Simulation summary

r²SCAN + Landauer transport gives the Ir2Si-terminated MnP-type IrSi(101) / 2.4 O atoms per nm² / Ir2Si-terminated MnP-type IrSi(101) junction (bottom-to-top order, close-packed directions parallel, both leads aligned) (remark: this method missed its lab check on sharp joins of pure metals; an idealized interface; may not be converged) a Sharvin-corrected specific resistance of 6.90 fΩ m², an average electron reflection coefficient of 62.9 % and a ballistic Landauer conductance per unit area of 0.09119 ×10¹⁵ S/m². PBEsol with spin–orbit coupling + Landauer transport predicts that the fcc Ir(111) / melt-quenched W2C (≈ 10 Å) / fcc Ir(111) trilayer (lowest in energy of 3 small cells sampled, bottom-to-top listing, close-packed rows in parallel, both electrodes aligned) (remark: the same calculation in r2SCAN missed its lab check on sharp joins of pure metals; a learned potential made the glass) has a Sharvin-corrected specific resistance of 2.80 fΩ m², an average electron reflection coefficient of 83.5 % and a ballistic Landauer conductance per unit area of 0.2985 ×10¹⁵ S/m². r²SCAN + Landauer transport predicts that the fcc silver (332) grain boundary (Σ11, symmetric tilt about [1-10]) (remark: this method missed its lab check) has a Sharvin-corrected specific resistance of 0.170 fΩ m², an average electron reflection coefficient of 12.9 % and a ballistic Landauer conductance per unit area of 0.7573 ×10¹⁵ S/m². r²SCAN + Landauer transport gives the Σ5 (430)/(100)[001] asymmetric tilt grain boundary in bcc Nb (remark: this method missed its lab check; may depend on the cell's size) a Sharvin-corrected specific resistance of 0.620 fΩ m², a mean electron reflectance with the (430) grain as the incident side of 53.5 %, a mean electron reflectance with the (100) grain as the incident side of 54.8 % and a ballistic Landauer conductance per unit area of 0.8737 ×10¹⁵ S/m². r²SCAN + Landauer transport gives the bcc Mo(110)/F (7.8 at./nm²)/fcc Cu(111) stack (lower crystal first, 11:14 ratio of surface cells, max. strain 1.7%, 4° between close-packed directions of adjacent crystals) (remark: this method missed its lab check on sharp joins of pure metals; an idealized interface) a Sharvin-corrected specific resistance of 1.97 fΩ m², an average electron reflection coefficient, incident from the bottom Mo of 69.5 %, a mean reflection coefficient for electrons arriving from the top Cu layer of 68.5 % and a ballistic Landauer conductance per unit area of 0.3511 ×10¹⁵ S/m². LAK + Landauer transport predicts that the 24.7° [110] (-6 6 5)/(-7 7 1) ATGB in NiAl (CsCl structure) (remark: the same calculation in r2SCAN missed its lab check on pure metals' clean boundaries; a lower structure may exist; a form of nearly equal energy has another resistance) has a Sharvin-corrected specific resistance of 0.811 fΩ m², a mean electron reflectance with the (-6 6 5) grain as the incident side of 47.0 %, a mean electron reflectance with the (-7 7 1) grain as the incident side of 45.0 % and a ballistic Landauer conductance per unit area of 0.5676 ×10¹⁵ S/m². LAK + Landauer transport predicts that the Al-terminated θ-CuAl2(110)/Al2-terminated θ-CuAl2(110) interface with 8.2 × 10¹⁴ Si atoms/cm² (stack given from the bottom upwards, close-packed rows aligned) (remark: the same calculation in r2SCAN missed its lab check on sharp joins of pure metals; an idealized interface) has a Sharvin-corrected specific resistance of 0.808 fΩ m², an average electron reflection coefficient of 41.6 % and a ballistic Landauer conductance per unit area of 0.5146 ×10¹⁵ S/m². PBEsol + Landauer transport gives the asymmetric 56° grain boundary (-1 1 -10)/(1 0 1) in C11b MoSi2 (remark: the same calculation in r2SCAN missed its lab check on pure metals' clean boundaries; a form of nearly equal energy has another resistance; sensitive to the cell, as the crystal has few channels) a Sharvin-corrected specific resistance of 18.2 fΩ m², a mean electron reflectance with the (-1 1 -10) grain as the incident side of 73.6 %, a mean electron reflectance with the (1 0 1) grain as the incident side of 71.4 % and a ballistic Landauer conductance per unit area of 0.03985 ×10¹⁵ S/m². PBEsol with spin–orbit coupling + Landauer transport gives the a fault with a vector of about [0.62 -0.62 0.62], which began as the antiphase boundary on (1 2 1) with displacement vector 1/2[1 -1 1] in CsCl-type OsAl (remark: the same calculation in r2SCAN missed its lab check on pure metals' clean boundaries; it slid to another displacement vector as it relaxed) a Sharvin-corrected specific resistance of 1.41 fΩ m², an average electron reflection coefficient of 63.6 % and a ballistic Landauer conductance per unit area of 0.4509 ×10¹⁵ S/m². LAK + Landauer transport gives the Σ29 (730)[001] symmetric tilt grain boundary in fcc Al (remark: the same calculation in r2SCAN missed its lab check) a Sharvin-corrected specific resistance of 0.411 fΩ m², an average electron reflection coefficient of 36.5 % and a ballistic Landauer conductance per unit area of 0.8869 ×10¹⁵ S/m². LAK + Landauer transport gives the Σ13 (320)[001] symmetric tilt grain boundary in rock-salt TiC (remark: the same calculation in r2SCAN missed its lab check on pure metals' clean boundaries) a Sharvin-corrected specific resistance of 6.84 fΩ m², an average electron reflection coefficient of 68.9 % and a ballistic Landauer conductance per unit area of 0.1007 ×10¹⁵ S/m². r²SCAN + Landauer transport predicts that the (11-25)[1-100] symmetric tilt grain boundary in hcp Os (remark: this method missed its lab check; may not be converged) has a Sharvin-corrected specific resistance of 0.883 fΩ m², an average electron reflection coefficient of 56.7 % and a ballistic Landauer conductance per unit area of 0.6421 ×10¹⁵ S/m². LAK + Landauer transport gives the asymmetric 51.7° grain boundary (6 -8 5)/(2 0 -1) (Σ25) in fcc Cu (remark: the same calculation in r2SCAN missed its lab check) a Sharvin-corrected specific resistance of 0.194 fΩ m², a mean electron reflectance with the (6 -8 5) grain as the incident side of 16.7 %, a mean electron reflectance with the (2 0 -1) grain as the incident side of 19.4 % and a ballistic Landauer conductance per unit area of 0.9309 ×10¹⁵ S/m². LAK + Landauer transport predicts that the Σ33 (714)[11-2] symmetric tilt grain boundary in CsCl-type RhAl (remark: the same calculation in r2SCAN missed its lab check on pure metals' clean boundaries) has a Sharvin-corrected specific resistance of 4.10 fΩ m², an average electron reflection coefficient of 63.0 % and a ballistic Landauer conductance per unit area of 0.1537 ×10¹⁵ S/m². r²SCAN + Landauer transport predicts that the CsCl-type NiAl(110) / CsCl-type IrAl(110) junction (layers bottom-up, max. strain 2.3%, close-packed directions parallel) (remark: this method missed its lab check on sharp joins of pure metals; an idealized interface) has a Sharvin-corrected specific resistance of 4.22 fΩ m², an average electron reflection probability R from the lower NiAl side of 84.0 %, a mean R for electrons entering the interface from the upper IrAl of 51.9 % and a ballistic Landauer conductance per unit area of 0.1610 ×10¹⁵ S/m². r²SCAN + Landauer transport predicts that the asymmetric 48.9° grain boundary (1 -4 0)/(-10 -2 7) (Σ51) in fluorite CoSi2 (remark: this method missed its lab check on pure metals' clean boundaries; a form of nearly equal energy has another resistance) has a Sharvin-corrected specific resistance of 2.94 fΩ m², a mean electron reflectance with the (1 -4 0) grain as the incident side of 69.9 %, a mean electron reflectance with the (-10 -2 7) grain as the incident side of 70.4 % and a ballistic Landauer conductance per unit area of 0.2385 ×10¹⁵ S/m². LAK + Landauer transport gives the L1_2 Al3Sc(111)/O/L1_2 Al3Sc(111) junction with 3.5 O atoms/nm² (bottom-to-top order, close-packed directions parallel, both leads aligned) (remark: the same calculation in r2SCAN missed its lab check on sharp joins of pure metals; an idealized interface) a Sharvin-corrected specific resistance of 1.19 fΩ m², an average electron reflection coefficient of 39.1 % and a ballistic Landauer conductance per unit area of 0.3287 ×10¹⁵ S/m². r²SCAN + Landauer transport gives the fcc Cu(111) / 4 atomic planes of hcp Ru(0001) / fcc Cu(111) junction (listed from the bottom up, matched at 13:12:13 surface cells, strained by up to 1.8%, each crystal's close-packed rows turned from the last one's by 16° then 16°, the two leads aligned) (remark: this method missed its lab check on sharp joins of pure metals; an idealized interface) a Sharvin-corrected specific resistance of 1.09 fΩ m², an average electron reflection coefficient of 54.9 % and a ballistic Landauer conductance per unit area of 0.5020 ×10¹⁵ S/m². PBEsol + Landauer transport predicts that the Σ65 (970)[001] symmetric tilt grain boundary in bcc Ta (remark: the same calculation in r2SCAN missed its lab check) has a Sharvin-corrected specific resistance of 0.473 fΩ m², an average electron reflection coefficient of 45.6 % and a ballistic Landauer conductance per unit area of 0.9629 ×10¹⁵ S/m². LAK + Landauer transport predicts that the Σ43 (556)[1-10] symmetric tilt grain boundary in bcc W (remark: the same calculation in r2SCAN missed its lab check) has a Sharvin-corrected specific resistance of 1.57 fΩ m², an average electron reflection coefficient of 53.7 % and a ballistic Landauer conductance per unit area of 0.3408 ×10¹⁵ S/m². PBEsol + Landauer transport predicts that the Al-terminated θ-CuAl2(110) / 7 atomic planes of N-terminated rock-salt TaN(111) / Al-terminated θ-CuAl2(110) junction (layers given from bottom to top, coincidence supercell of 3:7:3 surface cells, strain ≤ 2.1%, close-packed directions rotated by 17° then 17° from one crystal to the next) (remark: the same calculation in r2SCAN missed its lab check on sharp joins of pure metals; an idealized interface; may not be converged) has a Sharvin-corrected specific resistance of 7.74 fΩ m², an average electron reflection coefficient of 87.6 % and a ballistic Landauer conductance per unit area of 0.1133 ×10¹⁵ S/m². LAK + Landauer transport gives the bcc W(110) / 7 atomic planes of N-terminated rock-salt TiN(111) / hcp Ru(0001) junction (layers given from bottom to top, coincidence supercell of 10:9:12 surface cells, strain ≤ 3.1%, close-packed directions rotated by 0° then 29° from one crystal to the next) (remark: the same calculation in r2SCAN missed its lab check on sharp joins of pure metals; an idealized interface) a Sharvin-corrected specific resistance of 2.70 fΩ m², an average electron reflection coefficient, incident from the bottom W of 60.2 %, a mean reflection coefficient for electrons arriving from the top Ru layer of 84.4 % and a ballistic Landauer conductance per unit area of 0.2680 ×10¹⁵ S/m². LAK + Landauer transport predicts that the Σ25 (430)[001] symmetric tilt grain boundary in rock-salt ZrN (remark: the same calculation in r2SCAN missed its lab check on pure metals' clean boundaries; may depend on the cell's size) has a Sharvin-corrected specific resistance of 0.689 fΩ m², an average electron reflection coefficient of 43.8 % and a ballistic Landauer conductance per unit area of 0.6347 ×10¹⁵ S/m². r²SCAN + Landauer transport gives the hcp Ru(0001) / Y-terminated CrB-type YSi(010) junction (lower crystal first, 16:6 ratio of surface cells, max. strain 1.4%, 23° between close-packed directions of adjacent crystals) (remark: this method missed its lab check on sharp joins of pure metals; an idealized interface) a Sharvin-corrected specific resistance of 4.08 fΩ m², an average electron reflection coefficient, incident from the bottom Ru of 90.4 %, a mean R for electrons entering the interface from the upper YSi of 42.6 % and a ballistic Landauer conductance per unit area of 0.1629 ×10¹⁵ S/m². r²SCAN + Landauer transport gives the asymmetric 78° grain boundary (1 -2 4)/(-1 0 1) in FeB-type TiSi (remark: this method missed its lab check on pure metals' clean boundaries; a lower structure may exist) a Sharvin-corrected specific resistance of 6.93 fΩ m², a mean electron reflectance with the (1 -2 4) grain as the incident side of 62.9 %, a mean electron reflectance with the (-1 0 1) grain as the incident side of 61.9 % and a ballistic Landauer conductance per unit area of 0.09006 ×10¹⁵ S/m². LAK + Landauer transport predicts that the (21-33) twin boundary in WC-type WC (remark: the same calculation in r2SCAN missed its lab check on pure metals' clean boundaries) has a Sharvin-corrected specific resistance of 6.17 fΩ m², an average electron reflection coefficient of 56.5 % and a ballistic Landauer conductance per unit area of 0.09144 ×10¹⁵ S/m². LDA + Landauer transport predicts that CsCl-structured RuAl(110) on both sides of 7.9 O atoms per square nanometre (stack given from the bottom upwards, close-packed rows aligned) (remark: the same calculation in r2SCAN missed its lab check on sharp joins of pure metals; an idealized interface; its magnetic state is unsure) has a Sharvin-corrected specific resistance of 1.87 fΩ m², an average electron reflection coefficient of 71.9 % and a ballistic Landauer conductance per unit area of 0.3842 ×10¹⁵ S/m². r²SCAN + Landauer transport gives the Σ83 (735)[11-2] symmetric tilt grain boundary in rock-salt HfN (remark: this method missed its lab check on pure metals' clean boundaries; may not be converged) a Sharvin-corrected specific resistance of 2.25 fΩ m², an average electron reflection coefficient of 72.5 % and a ballistic Landauer conductance per unit area of 0.3214 ×10¹⁵ S/m². PBEsol + Landauer transport predicts that the asymmetric (-9 3 4)/(7 -1 -16) grain boundary with a misorientation of 59° in C11b WSi2 (remark: the same calculation in r2SCAN missed its lab check on pure metals' clean boundaries; a lower structure may exist; sensitive to the cell, as the crystal has few channels) has a Sharvin-corrected specific resistance of 20.0 fΩ m², a mean electron reflectance with the (-9 3 4) grain as the incident side of 73.4 %, a mean electron reflectance with the (7 -1 -16) grain as the incident side of 77.7 % and a ballistic Landauer conductance per unit area of 0.03784 ×10¹⁵ S/m². PBEsol + Landauer transport predicts that the fcc Cu(111) / L10 TiAl(101) junction (lower crystal first, 18:7 ratio of surface cells, max. strain 1%, 19° between close-packed directions of adjacent crystals) (remark: the same calculation in r2SCAN missed its lab check on sharp joins of pure metals; an idealized interface; its magnetic state is unsure) has a Sharvin-corrected specific resistance of 1.10 fΩ m², an average electron reflection coefficient, incident from the bottom Cu of 57.7 %, a mean R for electrons entering the interface from the upper TiAl of 45.9 % and a ballistic Landauer conductance per unit area of 0.4710 ×10¹⁵ S/m². PBEsol + Landauer transport predicts that the Pd3Si-terminated Fe2P-type Pd2Si(0001) / 7 atomic planes of N-terminated rock-salt TiN(111) / Pd3Si-terminated Fe2P-type Pd2Si(0001) junction (listed from the bottom up, matched at 3:13:3 surface cells, strained by up to 2.6%, each crystal's close-packed rows turned from the last one's by 7° then 7°, the two leads twinned) (remark: the same calculation in r2SCAN missed its lab check on sharp joins of pure metals; an idealized interface) has a Sharvin-corrected specific resistance of 6.67 fΩ m², an average electron reflection coefficient of 76.2 % and a ballistic Landauer conductance per unit area of 0.1143 ×10¹⁵ S/m². r²SCAN + Landauer transport gives the bcc Mo(110) / bcc W(110) junction (listed from the bottom up, strained by up to 0.3%, close-packed rows parallel) (remark: this method missed its lab check; an idealized interface) a Sharvin-corrected specific resistance of 0.287 fΩ m², an average electron reflection coefficient, incident from the bottom Mo of 35.0 %, a mean reflection coefficient for electrons arriving from the top W layer of 7.91 % and a ballistic Landauer conductance per unit area of 0.7471 ×10¹⁵ S/m².